First-principles data

crystal & symmetry & functional & volume per atom [Å3/atom] \\
\hline
K2U2PuS6 & C2/m & r2SCAN+rVV10 & 29.1 \\
Na2AlUS5 & Cmc2_1 & r²SCAN & 24.1 \\
Cu2Co3Mn3O16 & Cm & r2SCAN+U & 9.9 \\
Ca2Pd2Au5In & P4/mbm & r²SCAN & 19.8 \\